crystal  space group  case  theory  remark  defect formation energy [eV]
VNbGe₂Sb₂  P4mm, #99  neutral niobium vacancy (Vac_Nb), pure-element reservoirs, 24-atom supercell  HSE  doubtful: it includes the strain energy of another functional's geometry  2.92
Ga<sub>4</sub>InNAs<sub>4</sub>  Cm  In<sub>Ga</sub><sup>×</sup> (site 3 of 4), 30-site supercell, all Δμ = 0 relative to the elemental phases  GGA-PBEsol  -  0.53
Bi<sub>2</sub>O<sub>2</sub>BrI  -  V<sub>Bi</sub><sup>×</sup> (site 1 of 2) in a sheet, 24-site supercell, all Δμ = 0 relative to the elemental phases  GGA-PBEsol  doubtful  5.72
Pb<sub>4</sub>SSe<sub>3</sub>  Imm2  V<sub>Se</sub><sup>×</sup> (site 1 of 2), 32-site supercell, all Δμ = 0 relative to the elemental phases  HSE  doubtful: it includes the strain energy of another functional's geometry  2.43
Bi3TaO7  C2221  neutral O interstitial, 44-atom cell, from the pure elements  r²SCAN  -  0.50
Ga<sub>4</sub>InN<sub>5</sub>  Imm2  V<sub>N</sub><sup>×</sup> (next to 2 Ga and 2 In), 30-site supercell, all Δμ = 0 relative to the elemental phases  r²SCAN  -  2.64
CuAg<sub>2</sub>PO<sub>4</sub>  P1  V<sub>Cu</sub><sup>×</sup>, 32-site supercell, all Δμ = 0 relative to the elemental phases  r²SCAN  -  0.73
Y2In5Sn  Pbam  neutral In-on-Sn antisite, 32-atom cell, from the pure elements  r2SCAN+D3(BJ)-ATM  -  -0.06